First-principles data

| Crystal | Space group | System | Method | Remark | Result |
|---|---|---|---|---|---|
| rhombohedral ZnSb2Se | R3m, no. 160 | - | rVV10 | - | C44 10.78 GPa; Poisson's ratio from the Hill-averaged bulk and shear moduli 0.293 |
| cubic MoIn4 | Im-3m, no. 229 | - | GGA-PBEsol | without LO-TO splitting | highest phonon wavenumber at q = 0 (without LO–TO splitting) 243 cm-1 |
| TiMoNbIr | F-43m | on the lattice of TiTaNbIr | HSE | - | calculated energy band gap 0.00 eV |
| orthorhombic HfV2AlIn3 | Fmm2, no. 42 | - | GGA-PBEsol | - | speed of sound (longitudinal, polycrystalline) 4.796 km s⁻¹; S-wave velocity of the polycrystalline material 2.590 km s⁻¹; Debye temperature from elastic wave velocities 328.9 K |
| monoclinic ordered Sn0.5Si1.5GeN4 | Pm, no. 6 | - | r²SCAN+D3(BJ)-ATM | doubtful: it includes the strain energy of another functional's geometry | ΔHf -0.61 eV per atom |
| trigonal Mo2CrS2Se4 | P3m1, no. 156 | under biaxial strain of -2% in the (0001) plane | r²SCAN+rVV10 | not the ground state; doubtful | a 3.160 Å; lattice parameter c 19.92 Å; density ρ 6.014 g/cc; average nearest-neighbor distance ⟨dNN⟩ 2.439 Å; minimum first-shell coordination distance d_min of Mo 2.501 Å; maximum distance from Mo to its first-shell neighbors 2.501 Å |
| trigonal Sc3Zn2Ga | P-3m1, no. 164 | +1.6% equibiaxial strain in (0001), other strain components zero | GGA-PBEsol | - | calculated energy band gap 0.00 eV |
| triclinic ordered KInSi0.5Ge1.5O6 | P1, no. 1 | - | HSE | - | average volume per atom 13.2 Å^3/atom |
| cubic Ge6SiO8 | F-43m, no. 216 | - | HSE | - | calculated minimum vertical band gap 3.679 eV; median photon energy of the optical transitions 7.780 eV |
| monoclinic BiSBr (bismuth sulfobromide) | P2_1/m, no. 11 | - | PET-MAD-S 1.6+D3(BJ) (machine-learned potential) | - | wavenumber of the lowest-lying optical phonon at the Brillouin zone centre (negative if imaginary) 27.75 cm-1 |
| trigonal Ag2ZrF6 | P-31m, no. 162 | - | HSE | - | calculated minimum vertical band gap 4.589 eV |
| orthorhombic ordered Al0.75Ga0.25P0.5As0.5 | Amm2, no. 38 | under uniaxial strain of +0.8% in the [100] direction | r²SCAN | without LO-TO splitting | highest phonon wavenumber at q = 0 (without LO–TO splitting) 422 cm-1 |
| Heusler FeCo2Ge | - | - | LAK | - | DOS near EF (about ±0.2 eV) 0.146 states/eV per atom; spin polarization near the Fermi level 99.53 %; maximum spin magnetic moment on a single atom 3.131 Bohr magnetons |
| Ti4VPd3 | P4/mmm | - | PET-MAD-S 1.6 (machine-learned potential) | without LO-TO splitting | highest phonon wavenumber at q = 0 (without LO–TO splitting) 315 cm-1 |
| tetragonal Cu2IrAg | P4/mmm, no. 123 | - | optB88-vdW | doubtful | ⟨vF⟩ 4.740 10⁵ m/s |
| w-BN | P63mc | +2.25% shear strain between [11-20] and [1-100] | HSE | - | average nearest-neighbor distance ⟨dNN⟩ 1.545 Å; minimum first-shell coordination distance d_min of N 1.545 Å; maximum distance from N to its first-shell neighbors 1.570 Å |
| YAgS2 | P212121 | on the lattice of YAgSe2 | GGA-PBEsol | without LO-TO splitting | highest phonon wavenumber at q = 0 (without LO–TO splitting) 310 cm-1 |
| cubic VAg3 | Pm-3m, no. 221 | fixed VPd3 cell | r²SCAN | - | average nearest-neighbor distance ⟨dNN⟩ 2.741 Å; avg. NN distance at the Ag site (12 neighbors) 2.741 Å |
| orthorhombic TaVNi6 | Cmmm, no. 65 | - | LDA (VWN) | - | DOS near EF (about ±0.2 eV) 0.552 states/eV per atom |
| hexagonal ZrAgIn | P6_3/mmc, no. 194 | - | r²SCAN | - | wavenumber of the lowest-lying optical phonon at the Brillouin zone centre (negative if imaginary) 50.77 cm-1 |
| tetragonal ordered Sc0.75Al0.25N | I4/mmm, no. 139 | under biaxial strain of -0.5% in the (001) plane | HSEsol | - | calculated energy band gap 1.31 eV |
| monoclinic ordered NbAs0.25P0.75 | C2, no. 5 | under biaxial strain of -0.75% in the (001) plane | mBEEF | - | DOS near EF (about ±0.2 eV) 0.105 states/eV per atom |
| orthorhombic Sn2Ge4SiC | Fmm2, no. 42 | under uniaxial strain of +1.6% in the [001] direction | SevenNet-0 (machine-learned potential) | doubtful: it relaxed to a cell whose proportions differ from the given one's by over 8%; without LO-TO splitting | highest phonon wavenumber at q = 0 (without LO–TO splitting) 529 cm-1 |
| tetragonal ScZr2Si | I-4m2, no. 119 | fixed ScZr2Al cell | HSE | without LO-TO splitting | highest phonon wavenumber at q = 0 (without LO–TO splitting) 250 cm-1 |
| rhombohedral Lu2YAlO6 | R-3, no. 148 | - | PET-MAD-S 1.6+D3(BJ) (machine-learned potential) | - | C44 51.07 GPa; Poisson's ratio from the Hill-averaged bulk and shear moduli 0.279; speed of sound (longitudinal, polycrystalline) 5.675 km s⁻¹; S-wave velocity of the polycrystalline material 3.141 km s⁻¹; Debye temperature from elastic wave velocities 452.1 K |
| tetragonal ordered RbLiS0.5Se0.5 | P4mm, no. 99 | - | GGA-PBEsol | - | average volume per atom 24.2 Å^3/atom |
| monoclinic Rb2TiCl2Br4 | C2/m, no. 12 | - | PET-MAD-S 1.6+D3(BJ) (machine-learned potential) | - | wavenumber of the lowest-lying optical phonon at the Brillouin zone centre (negative if imaginary) 24.51 cm-1 |
| SnSTe | P3m1 | - | r²SCAN+D3(BJ) | - | average volume per atom 27.4 Å^3/atom |
| CsNaCdSe2 | I-4m2 | - | r²SCAN-L | - | ΔHf -1.12 eV per atom |
| tetragonal Y3ZnAl2 | P4/mmm, no. 123 | fixed Sc3ZnAl2 cell | r²SCAN | - | DOS near EF (about ±0.2 eV) 0.398 states/eV per atom; unscreened plasma energy averaged over polarisation directions 3.087 eV; basal-plane Drude plasma energy ħω_p 3.159 eV; bare c-axis plasma frequency ωp,c 2.938 eV; product of resistivity and electron mean free path, averaged over directions 23.75 10⁻¹⁶ Ω m²; resistivity–mean free path product in the basal plane 21.89 10⁻¹⁶ Ω m² |
| MgY2F8 | C2/m | +3% uniaxial strain along [010], other dimensions held | GGA-PBEsol | - | energy relative to the unstrained structure 7.237 meV/atom; uniaxial stress (tension positive) 5.806 GPa |
| rhombohedral SbAsP6 | R3, no. 146 | - | r²SCAN+D4 | doubtful | hole effective mass mh* harmonically averaged over directions 0.519 m_0 |